α-cristobalite SiO2(101) with 4.9 single silanols per nm², band of the Si-O stretch of O bonded to Hf and Si (mixed with the Hf-O stretch of O bonded to Hf and Si; one mode per cell) at the reacting site after the step O-HfCl3* + H2 → O-HfHCl2* + HCl (earlier: HfCl4 binds at O-H and loses Cl as HCl), 1.6 nm² cell / HSE06-D3(BJ) (remark: the product may have lower forms) / average interatomic distance in the bonds that stretch: 1.614 Å
monoclinic Ga₂O₃, cadmium at the gallium position, on the Ga site with 6 O neighbours at a mean 2.00 Å, net spin 2 μB at charge +1 and 1 μB at charge 0 / HSE06 (remark: the host also self-traps holes; such energies were too low in their lab check) / vertical photoionization energy for hole emission from charge state +1: 1.31 eV
rutile TiO₂ with 2 Ti replaced by Y and 1 by Mo in a supercell of 16 formula units, lowest arrangement found, stress-free, space group P1, the ideal rutile cell's axes a ≤ b, single domain at 0 K and fixed strain / PBEsol (remark: the same calculation in r2SCAN+rVV10 missed its lab check; the rutile cell is partly reconstructed; the rutile cell can't hold a distortion that may lower it; the cell is polar, so this may be a frozen ferroelectric's response; undoped rutile TiO2 comes out much too soft) / lowest principal static dielectric constant: 96.6 / middle eigenvalue of ε_static: 155 / largest principal static dielectric constant: 207
Pt on Si's site with added H near the interface of SiO2 on Si(001) (model 3), 3.4 Å into the Si from interface 1 / r2SCAN (remark: one site in one model; the passivant doesn't stay bonded at the defect; not checked against measurements) / energy released on binding a free H atom, with the defect in charge state 0 both before and after: 2.27 eV
o-HfO₂ (space group Pca2₁), oxygen vacancy adjacent to titanium at the hafnium position, charge -1, spin 1/2, on the O site with 4 Hf at a mean 2.18 Å, about C1 symmetry, nucleus: Hf with 6 O at 2.05 to 2.22 Å, 3.35 Å from the atom with the most spin, mean of 2 alike / r2SCAN on HSE06 geometries (remark: hardly checked against measurements for such a metal; the electron may be partly the host's own; the isotropic part lacks core polarization) / ¹⁷⁷Hf Fermi contact hyperfine interaction: -25.2 MHz / axial part (A∥ − A_iso)/2 of the ¹⁷⁷Hf hyperfine tensor: -1.17 MHz
WOCl₃F + HF → WOCl₂F₂ + HCl (gas-phase protonolysis) / ωB97X-D3(BJ) / length of the reacting W–Cl bond in the first reactant: 2.28 Å / Mayer bond order (MBO) of the reactive W–Cl bond in the first reactant: 1.10 / net charge on the W atom in reactant 1 by Hirshfeld partitioning: 0.76 e / reacting H-F bond distance in reactant 2: 0.93 Å / H–F Mayer bond order in the second reactant (reacting bond): 0.97
additional N atom in a-Ta₄N, mean over cells, without zero-point energy / RPBE on rescaled r2SCAN geometries (remark: not checked against measurements; a learned potential made the glass) / solution energy E_sol at the lowest-energy site (per atom, referenced to N₂ gas): -2.16 eV
4H-SiC, vanadium at the silicon position adjacent to chlorine at the carbon position, 4H polytype, charge +3, spin 1/2, on the quasi-cubic site of C and the quasi-cubic site of Si, about Cs symmetry, nucleus: C with 3 Si at 1.87 to 1.92 Å and 1 V at 1.88 Å, 1.88 Å from the atom with the most spin / HSE06 / isotropic ¹³C hyperfine coupling constant: -18.1 MHz / ¹³C anisotropic hyperfine parameter b (A∥ = a + 2b): -2.33 MHz / Voronoi atomic spin population ρ: -0.051 electrons / s-orbital spin population in the atom's PAW sphere: -0.004 electrons / PAW-sphere p spin population of the atom: -0.035 electrons
amorphous oxide with a metal composition of In:Ga:Zn = 2:1:1, O atom (bonded to 2 Ga and 1 Zn; to 1 In, 2 Ga and 1 Zn without the defect; 2.65 Å from the defect) at interstitial H (charge -1; as a hydroxyl; nearest metals Ga at 2.4 Å, In at 2.5 Å, Ga at 2.7 Å, Zn at 2.7 Å and In at 2.7 Å) / LAK on r2SCAN geometries (remark: such values missed their lab check; a learned potential made the glass; metals trap two of the electrons, and in HSE06 such forms are almost never as stable as charge +1; includes a lasting rearrangement of the glass) / oxygen-17 quadrupolar coupling C_Q: -3.05 MHz
theta-Al₂O₃, oxygen vacancy adjacent to hafnium at the aluminum position, charge 0, spin 1/2, on the Al site with 6 O at a mean 1.93 Å and the O site with 3 Al at a mean 1.79 Å, about Cs symmetry, nucleus: O with 2 Al at 1.75 to 1.89 Å and 1 Hf at 2.07 Å, 2.07 Å from the atom with the most spin, mean of 2 alike / PBEsol on HSE06 geometries / isotropic part of the ¹⁷O hyperfine tensor: -0.28 MHz / anisotropic ¹⁷O hyperfine coupling constant b (A∥ = a + 2b): -4.98 MHz / Voronoi atomic spin population ρ: 0.044 electrons
A-type La₂O₃, fluorine at the oxygen position adjacent to aluminum at the lanthanum position, charge +1, at a 6-fold site of O, Cs symmetry, local vibrational mode: the 2nd highest of 4 / PBEsol at r2SCAN's lattice (remark: its lab check passed, but had no case like this) / harmonic frequency calculated in the 70-atom host supercell with one k-point: 648 cm⁻¹
ZnF₂(110) surface, reaction Zn(OiPr)2* → Zn vacancy + Zn(OiPr)2(g) at a top Zn atom (originally bonded to 5 F), 1.65 nm² cell / ωB97M-V//r2SCAN+rVV10 (remark: not checked against measurements; a state may be metastable) / E_des of the etch product: 4.38 eV
Au (space group Fm-3m), vacancy adjacent to an interstitial carbon atom / r2SCAN (remark: not checked against measurements) / ΔE_f relative to the most stable C site: 0.28 eV
a-Ga-Zn-O (cation ratio Ga:Zn = 1:5), Ga atom (neighbours O at 1.86, 1.91 and 1.93 Å; nearest metal Zn at 3.02 Å; 1.8 Å from the defect) with the most spin in its sphere at an O vacancy holding one H (charge 0; as H on metal; the missing O was bonded to 1 Ga and 2 Zn; nearest metals Ga at 1.8 Å, Zn at 1.9 Å, Zn at 1.9 Å, Zn at 3.2 Å and Zn at 3.3 Å) / LAK on r2SCAN geometries (remark: not checked against measurements; a learned potential made the glass; it may ionize in a larger cell; the isotropic part lacks core polarization; this form is never the stable one in HSE06) / isotropic average Tr(A)/3 of the ⁶⁹Ga hyperfine tensor: 3625 MHz / smallest-magnitude ⁶⁹Ga A-tensor principal value: 3551 MHz / principal ⁶⁹Ga hyperfine coupling constant of intermediate magnitude: 3553 MHz / ⁶⁹Ga hyperfine principal value (largest in magnitude): 3772 MHz
gaseous PCl2(hmds)⁺, doublet, cation of: (bis(trimethylsilyl)amino)dichlorophosphine / ωB97X-D3(BJ) / highest Cl Hirshfeld spin population: 0.16 / Hirshfeld spin population on the bis(trimethylsilyl)amido ligand: 0.20
zinc-blende GaP (space group F-43m), N on P's site next to a vacancy of Ga, in its lowest form at each charge / HSE06 (remark: not checked against measurements) / Fermi level above E_V at which the stable charge state changes between -1 and -2, for a hydrostatic volume change of -1.5%: 0.761 eV / Fermi level above E_V at which the stable charge state changes between -1 and -2, for a hydrostatic volume change of +1.5%: 0.777 eV / ε(-1/-2) − E_VBM at +2% (001) biaxial strain, lowest-energy orientation: 0.636 eV / ε(-1/-2) − E_VBM for the lowest-energy orientation under [110] uniaxial stress at -1% strain: 0.701 eV / ε(-1/-2) − E_VBM for the lowest-energy orientation under [110] uniaxial stress at +1% strain: 0.748 eV
threefold-coordinated Ge atom bonded to two Ge and one O, close to the SiO₂/Ge(001) interface, 0.6 Å into the Ge from interface 1, total charge 0, reaction: Ge• + HCl → Ge-Cl + H / HISS (remark: one path at one site in one model; an end point may not be fully relaxed; may include a change elsewhere in the stack; not checked against measurements) / ΔE(∞), reactants and products each at infinite separation: 1.71 eV
ordered Hf₀.₅Zr₀.₅O₂ (space group Pc), yttrium at the zirconium position adjacent to tantalum at the hafnium position, polar orthorhombic phase, Hf and Zr in alternate (001) planes, charge +1, spin 1/2, about C1 symmetry, nucleus: O with 2 Hf at 2.09 to 2.13 Å, 1 Zr at 2.20 Å and 1 Y at 3.02 Å, 2.7 Å from the atom with the most spin / r2SCAN on HSE06 geometries (remark: a lower, rearranged state exists) / e²qQ/h for ¹⁷O: 0.87 MHz / Voronoi atomic spin population ρ: 0.068 electrons
InP, interstitial nitrogen atom, neutral, 1 unpaired electron / HSE06 (partly with r2SCAN force constants) + T-matrix and Boltzmann transport (remark: the same calculation in r2SCAN missed its lab check; leaves out scattering by the defect's spin or reorientation; from a small supercell, whose images affect the defect strongly; rough, as an atom is too loosely held to be harmonic) / lattice contribution to the thermal conductivity at 300 K with 1 × 10¹⁷ defects per cm³: 71.1 W/m-K / k_L (300 K, defect conc. 1e18 cm⁻³): 66.9 W/m-K / κ_lat(300 K) at a defect concentration of 1×10¹⁹ cm⁻³: 50.7 W/m-K / κ_L at 300 K with 1 × 10²⁰ defects/cm³: 27.2 W/m-K / lattice thermal conductivity κ_L (300 K, 1e21 defects/cm³): 12.2 W/m-K
InAlP₂ (P-4m2) containing 1.4×10²¹ Si atoms/cm³ in place of 12.5% of the Al atoms, ordered alloy, periodic array of neutral dopants, at the undoped r2SCAN lattice, no spin-orbit coupling / LAK on r2SCAN geometries (remark: not checked against measurements; the sampled k-points may miss some valleys) / Fermi level relative to the conduction band minimum of the undoped host at the same electron concentration with a jellium background: 0.355 eV
the reaction SiH4* → SiH3* + H* on Si-terminated TaSi2(10-12) precovered with 3.9 N(CH3)2 per nm², 1.53 nm² cell / RPBE//rev-vdW-DF2 (remark: not checked against measurements; the layer rearranges into a higher form than its reference, and a lower one may exist; the surface itself rearranges) / reaction energy relative to isolated adsorbed species, without coadsorbate interactions: -0.50 eV
Hf0.5Zr0.5O2/SiO2 on Si(001), Zr atom (bonded to 5 O at 2.00 to 2.37 Å and 1 H at 2.28 Å; bonded to the added H; 4.8 Å into the amorphous Hf0.5Zr0.5O2 from the SiO2/Hf0.5Zr0.5O2 interface nearest the channel's upper face) at interstitial H (charge -1; 4.4 Å into the amorphous Hf0.5Zr0.5O2 from the SiO2/Hf0.5Zr0.5O2 interface nearest the channel's lower face) in a stack / r2SCAN ΔSCF on HSE06 geometries (remark: atoms' shifts narrowly missed their lab check; one small model of the interface; includes a wider rearrangement of the stack; without the defect, a final state kept from drawing electrons into an empty level; a final state kept from drawing electrons into an empty level) / ΔE_B(Zr 3d) relative to the same atom in the defect-free system: -0.36 eV
Langmuir–Hinshelwood step H₂* + Cl* → HCl* + H* on Cl-precovered (6.9 Cl per nm²) Ni/Si-terminated NiSi(111), 1.16 nm² cell / rev-vdW-DF2 (remark: not checked against measurements; the layer rearranges into a higher form than its reference, and a lower one may exist) / reaction energy relative to isolated adsorbed species, without coadsorbate interactions: 0.55 eV
GaN, tin at the gallium position adjacent to manganese at the gallium position, net spin 3 μB at charge +2 and 4 μB at charge +1 / DD-r2SCAN + one-dimensional multiphonon theory with HSE06 coupling (remark: the pair isn't bound at some charges; from an extrapolated curve; such values missed their lab check badly, and real capture can be far faster) / σ_p (direct multiphonon, 300 K, q = +1): 1.7e-16 cm²